According to PET-MAD-S 1.6 (machine-learned potential), MgScRhPd intermetallic (#216) has an atomic volume of 16.0 A^3/atom.
According to r²SCAN+D3(BJ), FeOCl-type ZrNI has an atomic volume of 24.3 A^3/atom.
At the r2SCAN meta-GGA level, Ca8Mg3Zn3 intermetallic (#38) shows an atomic volume of 30.2 A^3/atom.
According to r2SCAN meta-GGA, Cd3SSeTe (P63mc) has an atomic volume of 29.7 A^3/atom.
According to r²SCAN+D3(BJ), strontium bismuth oxide (Sr3Bi2O) (#63) has an atomic volume of 30.5 A^3/atom.
According to r2SCAN meta-GGA, PdCoSb4 (P21/c) has an atomic volume of 21.6 A^3/atom.
At the SevenNet-0 (machine-learned potential) level, HfZn3Ga3 intermetallic (#166) shows an atomic volume of 18.3 A^3/atom.
According to r2SCAN meta-GGA, tantalum tungsten boride (Ta3WB4) (#8) has an atomic volume of 11.0 A^3/atom.